Relaxed structures from a DFT study of TiI4 adsorbed on Al-terminated Al3Ti(110) precovered with 17.9 Ti per nm²

They can include metastable forms and reference structures, such as a clean host or a free molecule. Learned potentials proposed many of the starting structures, and made any amorphous part.

A slab (Al66I4Ti44, net moment 1.6 μB), relaxed in rev-vdW-DF2 with the first 48 atoms held:
114
Lattice="10.842 0 0 -2.7105 12.9145 0 0 0 27.5" pbc="T T F"
Al 1.355 2.152 6
Al 4.066 2.152 6
Al 6.776 2.152 6
Al 9.487 2.152 6
Al -1.355 6.457 6
Al 1.355 6.457 6
Al 4.066 6.457 6
Al 6.776 6.457 6
Al -1.355 10.762 6
Al 1.355 10.762 6
Al 4.066 10.762 6
Al 6.776 10.762 6
Al 0 0 7.355
Ti 2.711 0 7.355
Al 5.421 0 7.355
Ti 8.132 0 7.355
Ti 0 4.305 7.355
Al 2.71 4.305 7.355
Ti 5.421 4.305 7.355
Al 8.132 4.305 7.355
Al 0 8.61 7.355
Ti 2.711 8.61 7.355
Al 5.421 8.61 7.355
Ti 8.131 8.61 7.355
Al 1.355 2.152 8.71
Al 4.066 2.152 8.71
Al 6.776 2.152 8.71
Al 9.487 2.152 8.71
Al -1.355 6.457 8.71
Al 1.355 6.457 8.71
Al 4.066 6.457 8.71
Al 6.776 6.457 8.71
Al -1.355 10.762 8.71
Al 1.355 10.762 8.71
Al 4.066 10.762 8.71
Al 6.776 10.762 8.71
Ti 0 0 10.066
Al 2.711 0 10.066
Ti 5.421 0 10.066
Al 8.132 0 10.066
Al 0 4.305 10.066
Ti 2.71 4.305 10.066
Al 5.421 4.305 10.066
Ti 8.132 4.305 10.066
Ti 0 8.61 10.066
Al 2.711 8.61 10.066
Ti 5.421 8.61 10.066
Al 8.131 8.61 10.066
Al 4.063 2.153 11.434
Al 6.788 2.17 11.389
Al 9.491 2.169 11.422
Al 1.351 6.441 11.422
Al 4.055 6.44 11.389
Al 6.78 6.457 11.435
Al -1.355 10.762 11.409
Al 1.367 10.754 11.424
Al 6.765 10.77 11.424
Al 1.356 2.152 11.459
Al -1.356 6.458 11.459
Al 4.066 10.762 11.487
Al 0.002 0.004 12.748
Al 5.438 0.009 12.733
Ti 8.135 0.026 12.737
Ti 5.421 4.305 12.71
Al -0.001 8.606 12.748
Ti 2.707 8.585 12.736
Al 5.405 8.6 12.734
Ti 2.722 0.007 12.752
Ti 0 4.305 12.797
Al 2.706 4.261 12.813
Al 8.136 4.35 12.813
Ti 8.12 8.602 12.752
Al 6.77 2.213 14.082
Al 4.074 6.397 14.082
Al -1.357 10.763 14.124
Al 1.469 10.77 14.126
Al 6.66 10.754 14.127
Al 9.526 2.193 14.157
Al 1.317 6.417 14.157
Al 1.347 2.128 14.346
Al 4.005 2.173 14.256
Al 6.836 6.438 14.261
Al -1.347 6.481 14.344
Al 4.064 10.764 15.166
Ti 5.41 0.152 15.406
Ti 5.432 8.463 15.409
Ti 8.12 0.277 15.504
Ti 5.422 4.301 15.454
Ti 2.722 8.334 15.501
Ti 0.036 8.739 15.469
Ti 8.093 12.785 15.469
Ti 8.156 4.186 15.636
Ti 0.001 4.306 15.643
Ti 2.69 4.425 15.637
Ti 8.1 8.776 15.562
Ti 0.03 12.748 15.561
Ti 9.644 1.873 16.939
Ti 6.689 2.154 16.929
Ti 4.159 6.461 16.926
Ti 1.203 6.736 16.941
Ti 1.694 10.712 16.87
Ti -1.357 10.763 16.935
Ti 6.434 10.811 16.87
Ti 1.332 1.569 17.073
Ti 4.09 1.733 17.102
Ti 6.751 6.878 17.103
Ti -1.332 7.035 17.071
Ti 4.208 9.3 17.582
Ti 3.911 12.228 17.582
Ti 5.414 4.307 17.974
I 2.574 3.905 18.489
I 8.256 4.697 18.489
I 5.762 1.4 19.533
I 5.075 7.21 19.533

A slab (Al66I4Ti44, net moment 3.4 μB), relaxed in rev-vdW-DF2 with the first 48 atoms held:
114
Lattice="10.842 0 0 -2.7105 12.9145 0 0 0 27.5" pbc="T T F"
Al 1.355 2.152 6
Al 4.066 2.152 6
Al 6.776 2.152 6
Al 9.487 2.152 6
Al -1.355 6.457 6
Al 1.355 6.457 6
Al 4.066 6.457 6
Al 6.776 6.457 6
Al -1.355 10.762 6
Al 1.355 10.762 6
Al 4.066 10.762 6
Al 6.776 10.762 6
Al 0 0 7.355
Ti 2.711 0 7.355
Al 5.421 0 7.355
Ti 8.132 0 7.355
Ti 0 4.305 7.355
Al 2.71 4.305 7.355
Ti 5.421 4.305 7.355
Al 8.132 4.305 7.355
Al 0 8.61 7.355
Ti 2.711 8.61 7.355
Al 5.421 8.61 7.355
Ti 8.131 8.61 7.355
Al 1.355 2.152 8.71
Al 4.066 2.152 8.71
Al 6.776 2.152 8.71
Al 9.487 2.152 8.71
Al -1.355 6.457 8.71
Al 1.355 6.457 8.71
Al 4.066 6.457 8.71
Al 6.776 6.457 8.71
Al -1.355 10.762 8.71
Al 1.355 10.762 8.71
Al 4.066 10.762 8.71
Al 6.776 10.762 8.71
Ti 0 0 10.066
Al 2.711 0 10.066
Ti 5.421 0 10.066
Al 8.132 0 10.066
Al 0 4.305 10.066
Ti 2.71 4.305 10.066
Al 5.421 4.305 10.066
Ti 8.132 4.305 10.066
Ti 0 8.61 10.066
Al 2.711 8.61 10.066
Ti 5.421 8.61 10.066
Al 8.131 8.61 10.066
Al 4.063 2.152 11.435
Al 6.788 2.17 11.389
Al 9.491 2.169 11.422
Al 1.351 6.441 11.422
Al 4.055 6.44 11.388
Al 6.779 6.457 11.433
Al -1.355 10.762 11.409
Al 1.367 10.754 11.423
Al 6.764 10.77 11.423
Al 1.356 2.153 11.459
Al -1.356 6.457 11.459
Al 4.066 10.762 11.487
Al 0.001 0.004 12.748
Al 5.437 0.008 12.734
Ti 8.135 0.025 12.736
Ti 5.421 4.306 12.71
Al -0.001 8.605 12.748
Ti 2.708 8.585 12.737
Al 5.405 8.6 12.733
Ti 2.722 0.007 12.751
Ti 0 4.305 12.798
Al 2.707 4.26 12.813
Al 8.136 4.347 12.813
Ti 8.121 8.603 12.751
Al 6.766 2.212 14.081
Al 4.069 6.399 14.079
Al -1.358 10.763 14.124
Al 1.47 10.77 14.125
Al 6.661 10.754 14.125
Al 9.524 2.192 14.159
Al 1.314 6.418 14.159
Al 1.347 2.129 14.34
Al 4.006 2.173 14.266
Al 6.838 6.44 14.252
Al -1.346 6.481 14.346
Al 4.066 10.758 15.163
Ti 5.407 0.142 15.409
Ti 5.42 4.32 15.45
Ti 5.429 8.454 15.407
Ti 8.115 0.276 15.504
Ti 2.721 8.333 15.505
Ti 0.036 8.742 15.469
Ti 8.09 12.79 15.47
Ti 8.149 4.183 15.636
Ti -0.002 4.299 15.645
Ti 2.684 4.424 15.633
Ti 8.099 8.776 15.559
Ti 0.026 12.746 15.557
Ti 9.633 1.879 16.943
Ti 6.671 2.148 16.921
Ti 4.151 6.451 16.932
Ti 1.197 6.74 16.942
Ti 1.692 10.717 16.866
Ti -1.36 10.763 16.937
Ti 6.437 10.81 16.866
Ti 1.332 1.578 17.068
Ti 4.086 1.724 17.105
Ti 6.754 6.873 17.098
Ti -1.334 7.042 17.073
Ti 4.216 9.289 17.585
Ti 3.925 12.222 17.582
Ti 5.43 4.298 17.968
I 2.588 3.917 18.487
I 8.271 4.702 18.487
I 5.767 1.394 19.532
I 5.09 7.215 19.532

A slab (Al66I4Ti44, net moment 1.3 μB), relaxed in rev-vdW-DF2 with the first 48 atoms held:
114
Lattice="10.842 0 0 -2.7105 12.9145 0 0 0 27.5" pbc="T T F"
Al 1.355 2.152 6
Al 4.066 2.152 6
Al 6.776 2.152 6
Al 9.487 2.152 6
Al -1.355 6.457 6
Al 1.355 6.457 6
Al 4.066 6.457 6
Al 6.776 6.457 6
Al -1.355 10.762 6
Al 1.355 10.762 6
Al 4.066 10.762 6
Al 6.776 10.762 6
Al 0 0 7.355
Ti 2.711 0 7.355
Al 5.421 0 7.355
Ti 8.132 0 7.355
Ti 0 4.305 7.355
Al 2.71 4.305 7.355
Ti 5.421 4.305 7.355
Al 8.132 4.305 7.355
Al 0 8.61 7.355
Ti 2.711 8.61 7.355
Al 5.421 8.61 7.355
Ti 8.131 8.61 7.355
Al 1.355 2.152 8.71
Al 4.066 2.152 8.71
Al 6.776 2.152 8.71
Al 9.487 2.152 8.71
Al -1.355 6.457 8.71
Al 1.355 6.457 8.71
Al 4.066 6.457 8.71
Al 6.776 6.457 8.71
Al -1.355 10.762 8.71
Al 1.355 10.762 8.71
Al 4.066 10.762 8.71
Al 6.776 10.762 8.71
Ti 0 0 10.066
Al 2.711 0 10.066
Ti 5.421 0 10.066
Al 8.132 0 10.066
Al 0 4.305 10.066
Ti 2.71 4.305 10.066
Al 5.421 4.305 10.066
Ti 8.132 4.305 10.066
Ti 0 8.61 10.066
Al 2.711 8.61 10.066
Ti 5.421 8.61 10.066
Al 8.131 8.61 10.066
Al 1.357 2.151 11.431
Al 4.064 2.15 11.434
Al 6.783 2.159 11.396
Al 9.491 2.159 11.405
Al 1.35 6.449 11.407
Al 4.057 6.451 11.396
Al 6.776 6.46 11.433
Al 9.483 6.458 11.433
Al -1.356 10.762 11.401
Al 1.364 10.761 11.427
Al 6.766 10.764 11.428
Al 4.065 10.763 11.495
Ti 8.141 0.023 12.749
Ti -0.003 4.305 12.734
Ti 5.419 4.305 12.688
Al -0.007 8.609 12.738
Ti 2.699 8.587 12.748
Al -2.706 12.912 12.737
Ti 2.722 0.005 12.768
Al 2.7 4.275 12.795
Al 8.138 4.333 12.794
Al 5.401 8.618 12.793
Ti 8.118 8.603 12.767
Al 2.728 12.909 12.795
Al 6.755 2.223 14.096
Al 9.519 2.163 14.134
Al 1.319 6.447 14.138
Al 4.084 6.387 14.095
Al 1.449 10.743 14.139
Al -1.358 10.759 14.112
Al 6.683 10.78 14.143
Al 1.363 2.11 14.238
Al 3.999 2.206 14.234
Al 6.839 6.406 14.228
Al 9.477 6.495 14.252
Al 4.065 10.765 15.043
Ti 5.424 4.305 15.431
Ti 5.331 0.221 15.54
Ti 8.086 0.307 15.536
Ti 0.006 4.29 15.498
Ti 2.757 8.304 15.534
Ti 5.509 8.393 15.535
Ti -0.016 8.694 15.458
Ti -2.692 12.834 15.456
Ti 8.254 4.177 15.645
Ti 8.075 8.848 15.591
Ti 0.055 12.66 15.59
Ti 2.595 4.432 15.652
Ti 6.649 2.27 16.89
Ti 4.198 6.351 16.887
Ti 1.688 10.605 16.893
Ti -1.359 10.761 16.883
Ti 6.445 10.919 16.895
Ti 1.432 1.728 17.019
Ti 9.706 1.934 17.028
Ti 6.885 6.188 17.044
Ti 1.139 6.688 17.032
Ti -1.416 6.887 17.031
Ti 3.969 2.434 17.051
Ti 4.139 9.45 17.475
Ti 3.992 12.079 17.478
Ti 0.009 4.313 17.996
I 7.918 4.056 18.714
I 2.943 4.566 18.719
I 0.221 1.796 19.595
I -0.199 6.826 19.608

A slab (Al66I4Ti44, net moment 0.7 μB), relaxed in rev-vdW-DF2 with the first 48 atoms held:
114
Lattice="10.842 0 0 -2.7105 12.9145 0 0 0 27.5" pbc="T T F"
Al 1.355 2.152 6
Al 4.066 2.152 6
Al 6.776 2.152 6
Al 9.487 2.152 6
Al -1.355 6.457 6
Al 1.355 6.457 6
Al 4.066 6.457 6
Al 6.776 6.457 6
Al -1.355 10.762 6
Al 1.355 10.762 6
Al 4.066 10.762 6
Al 6.776 10.762 6
Al 0 0 7.355
Ti 2.711 0 7.355
Al 5.421 0 7.355
Ti 8.132 0 7.355
Ti 0 4.305 7.355
Al 2.71 4.305 7.355
Ti 5.421 4.305 7.355
Al 8.132 4.305 7.355
Al 0 8.61 7.355
Ti 2.711 8.61 7.355
Al 5.421 8.61 7.355
Ti 8.131 8.61 7.355
Al 1.355 2.152 8.71
Al 4.066 2.152 8.71
Al 6.776 2.152 8.71
Al 9.487 2.152 8.71
Al -1.355 6.457 8.71
Al 1.355 6.457 8.71
Al 4.066 6.457 8.71
Al 6.776 6.457 8.71
Al -1.355 10.762 8.71
Al 1.355 10.762 8.71
Al 4.066 10.762 8.71
Al 6.776 10.762 8.71
Ti 0 0 10.066
Al 2.711 0 10.066
Ti 5.421 0 10.066
Al 8.132 0 10.066
Al 0 4.305 10.066
Ti 2.71 4.305 10.066
Al 5.421 4.305 10.066
Ti 8.132 4.305 10.066
Ti 0 8.61 10.066
Al 2.711 8.61 10.066
Ti 5.421 8.61 10.066
Al 8.131 8.61 10.066
Al 1.354 2.146 11.427
Al 4.066 2.145 11.422
Al 6.783 2.155 11.391
Al 9.49 2.151 11.397
Al 1.349 6.46 11.406
Al 4.059 6.459 11.389
Al 6.778 6.468 11.419
Al -1.357 10.757 11.426
Al 1.363 10.759 11.445
Al 6.766 10.76 11.445
Al -1.355 6.466 11.466
Al 4.066 10.763 11.48
Ti -0.006 4.302 12.73
Al 2.699 4.28 12.739
Ti 5.415 4.306 12.709
Ti 2.707 8.603 12.748
Ti 2.708 0.008 12.767
Ti 8.135 0.012 12.758
Al 8.138 4.329 12.752
Al -0.001 8.626 12.8
Al 5.41 8.62 12.778
Ti 8.136 8.6 12.784
Al 2.722 12.91 12.776
Al 8.128 12.897 12.768
Al 6.742 2.221 14.086
Al 9.525 2.162 14.101
Al 1.305 6.421 14.114
Al 4.08 6.401 14.086
Al 1.372 2.133 14.22
Al 4.024 2.198 14.183
Al 6.827 6.416 14.153
Al -1.362 10.788 14.18
Al 1.423 10.788 14.192
Al 6.711 10.757 14.188
Al 9.485 6.443 14.432
Al 4.066 10.768 15.113
Ti 5.381 0.226 15.493
Ti 8.119 0.333 15.535
Ti 0.016 4.199 15.519
Ti 8.151 4.15 15.491
Ti 5.418 4.341 15.488
Ti 2.716 4.395 15.469
Ti 2.696 8.309 15.513
Ti 5.452 8.378 15.506
Ti 8.12 12.896 15.51
Ti -0.014 8.716 15.586
Ti 8.136 8.748 15.623
Ti -0.004 12.861 15.586
Ti 9.607 2.099 16.914
Ti 6.7 2.368 16.917
Ti 4.083 6.297 16.913
Ti 1.187 6.492 16.909
Ti 6.915 6.493 16.939
Ti 3.977 1.972 16.987
Ti 1.475 2.56 16.999
Ti 1.643 10.69 16.964
Ti 6.444 10.727 16.959
Ti -1.356 10.873 17.113
Ti 9.457 5.893 17.254
Ti 4.063 9.398 17.514
Ti 4.035 12.177 17.523
Ti -1.342 8.534 18.061
I 0.488 10.557 19.443
I 7.619 10.616 19.423
I 0.562 6.492 19.561
I 7.603 6.568 19.577
